DFT results

trigonal Pt3TiSi6 (P3m1), neutral Pt_i defect, 30-atom simulation cell by DFT (LDA) -> DOS near EF (about ±0.4 eV) 0.359 states/eV per atom
cubic IrMo3 (Pm-3n) by AM05 -> DOS near EF (about ±0.4 eV) 1.104 states/eV per atom